Calculated properties

At the DD-r2SCAN level, W on In's site next to a vacancy of Zn in InGaZnO4 (space group P2/m) (with its cations ordered, in its lowest form at each charge) (remark: the supercell may bias an open shell's anisotropy; not checked against measurements) shows a slope of the formation energy with tensile biaxial strain in the (001) plane (charge +2, Fermi level at the valence band top) of 207 meV/% and a slope of the formation energy with tensile strain under uniaxial stress along [100] (charge +2, Fermi level at the valence band top) of 0 meV/%. At the HSE06 on r2SCAN geometries level, ZnO (hexagonal, P63mc) with 2.78% Hf occupancy on the Zn site (1.2×10²¹ cm⁻³) (periodic charge-neutral doping, pristine r2SCAN lattice constants, SOC not included) (remark: this method missed its lab check) shows a rise of the absorption edge (undoped host with as many electrons in rigid bands) of 1.887 eV, an optical effective mass (undoped host with as many electrons in rigid bands) of 0.533 m_e and a unscreened plasma energy (undoped host with as many electrons in rigid bands) of 2.47 eV. At the PBEsol level, the band of the rock of SiH2 bonded to C and Si (mixed with the motion of the slab's own bonds; one mode per cell) at the reacting site after the step SiH3CH3(g) → SiH2CH3* + H* (at an adatom and the nearest rest atom (bare Si and bare Si)) on clean Si(111)-2×2 with adatoms (simulation cell of 1.5 nm²) (remark: the product may have lower forms) shows a harmonic wavenumber of 421 cm-1. According to harmonic transition-state theory on rev-vdW-DF2, the splitting of an adsorbed N₂ molecule into 2 N adatoms on F-precovered Mo(110), F coverage 10.7 nm⁻² (A = 1.12 nm²) (remark: this method missed its lab check on clean surfaces' barriers; the layer rearranges into a higher form than its reference, and a lower one may exist; the layer has a lower arrangement that the search missed) has a log10 of the forward rate constant in s⁻¹ (200 °C) of 4.9, a log10 of the forward rate constant in s⁻¹ (300 °C) of 6.4, a log10 of the forward rate constant in s⁻¹ (400 °C) of 7.4 and a log10 of the backward rate constant in s⁻¹ (300 °C, per site at unit coverages) of -10.4. At the DD-r2SCAN level, Zn incorporated on the Si sublattice (Zn_{Si}) in alpha-quartz O₂Si (lowest-energy configuration for each charge state) (remark: not checked against measurements) shows a lowest principal value of the elastic dipole (positive if it expands the crystal) (charge -2, Fermi level at the valence band top) of 0.3 eV, a middle principal value of the elastic dipole (positive if it expands the crystal) (charge -2, Fermi level at the valence band top) of 0.5 eV and a highest principal value of the elastic dipole (positive if it expands the crystal) (charge -2, Fermi level at the valence band top) of 7.0 eV. According to r2SCAN, HfO₂ (space group P2₁/c) (baddeleyite cell with a < b < c and monoclinic angle 100°, compressed in the [100] direction, free to deform laterally and in shear) (remark: not checked against measurements) has an ideal compressive strength (first peak of the true stress) of 17.6 GPa, an engineering compressive strain at the peak stress of 12 % and a ratio of the ideal strength to the Young's modulus of 0.073. At the harmonic transition-state theory on RPBE//rev-vdW-DF2 level, the C–O cleavage step CO(a) → C(a) + O(a) on the Ru(0001) facet precovered by CO at a surface density of 5.9 per nm² (A = 1.02 nm²) shows a log10 of the forward rate constant in s⁻¹ (200 °C) of -13.1, a log10 of the forward rate constant in s⁻¹ (300 °C) of -8.7, a log10 of the forward rate constant in s⁻¹ (400 °C) of -5.6 and a log10 of the backward rate constant in s⁻¹ (300 °C, per site at unit coverages) of -4.4. According to ωB97M-V//ωB97X-D3(BJ), the gas-phase dissociation RuCpMe(CO)2⁻ → RuMe(CO)2 + Cp⁻ (remark: not checked against measurements) has a dissociation energy at 0 K of 2.47 eV.